r²SCAN run on orthorhombic indium oxyhydroxide (InO(OH)) (Pmn2_1, orthorhombic) finished: mean Bader effective charge Q_B of In = 1.98 e, mean Bader effective charge Q_B of O = -1.30 e, mean Bader effective charge Q_B of H = 0.63 e
r²SCAN run on Co2NiSi (I-4m2) finished: mean atomic volume = 10.5 Å³/atom
r²SCAN run on orthorhombic KEuPO4 (Pnma, orthorhombic) finished: ratio of bulk to shear moduli (K/G) = 2.28, speed of longitudinal sound waves = 4.79 km s⁻¹, v_t = 2.52 km s⁻¹, average sound velocity = 2.82 km s⁻¹, Debye temperature = 348 K, lower limit of lattice thermal conductivity = 0.94 W/m-K
r2SCAN+rVV10 run on Tl3Sc3HfSe8 (R-3m) finished: principal component of the electric field gradient at the hafnium site = -1.48 ×10²¹ V/m², EFG asymmetry parameter η at the Hf site = 0.00, magnitude of the Hf quadrupole coupling constant = 120 MHz, highest NQR transition frequency for Hf = 25.8 MHz
r²SCAN run on U2Ru2Sn (P4/mbm) finished: CIELAB lightness L* = 82, a* value = 0.00, CIELAB yellow-blue coordinate b* = 2, metric chroma C*_ab = 2
HSE run on orthorhombic MnGa2WO8 (Cmmm, orthorhombic) finished: calculated direct band gap = 2.32 eV, calculated E_g^SOC = 2.32 eV
r2SCAN+U+rVV10 run on Cs2VCl6 (I4/mmm) finished: magnetic moment = 0.11 μ_B/atom
r2SCAN+U run on monoclinic CuMg2WO6 (P2_1/c, monoclinic) finished: absolute value of the spin moment μ_S at the Cu site (SOC included) = 0.68 Bohr magnetons